Computed values

Calculations on Pb3Sn2Se2Te3 in Imm2 with DFT (r2SCAN) (remark: without LO-TO splitting) yield a top zone-centre optical mode of 136 cm^-1.
Calculations on Cs2 F6 Ga1 Na1 in Fm3̄m, cubic with DFT (r2SCAN) yield a mass density of 4.805 g/cm³, an average nearest-neighbor distance ⟨dNN⟩ of 2.200 angstrom, a unit-cell parameter a of 8.676 angstrom and a mean distance between the gallium site and the 6 closest atoms of 1.917 angstrom.
With rVV10, we obtain for TaN2F4 in P-1 (-1.5% uniaxial strain along [001]) (remark: without LO-TO splitting) a top zone-centre optical mode of 2316 cm^-1.
With DFT (PBEsol), we obtain for B2 Sc1 W1 in Amm2, orthorhombic a Voigt-Reuss-Hill Poisson ratio ν_VRH of 0.182, an isotropic aggregate VP of 7.089 km s⁻¹, a speed of sound (shear waves, polycrystal) of 4.422 km s⁻¹ and a θD from the mean sound velocity of 649.8 K.
Calculations on ordered Mg₀.₇₅Zn₀.₂₅O in Pmmm, orthorhombic (at 12 GPa) with DFT (r2SCAN) yield a volume per atom of 9 Å3/atom.
Calculations on N1 Ta1 Ti1 in P4/nmm, tetragonal with DFT (r2SCAN) yield a volume per atom of 13 Å3/atom.
Calculations on Al1 P1 S1 Se3 in P1, triclinic with OFR2 yield an orientationally averaged effective hole mass (harmonic average) of 0.800 m_e.
Calculations on Cu2 Mg1 S1 Se3 Si1 in Cm, monoclinic with DFT (r2SCAN) yield an εs of 9.